r²SCAN run on ThNiSi in I4₁md finished: atomic volume = 19.4 Å3/atom
r²SCAN run on RbKNb₂O₆ in P4mm finished: theoretical density = 5.03 g cm⁻³, energy above the convex hull of competing phases = 17 meV/atom, cohesive energy of the solid = 5.89 eV atom⁻¹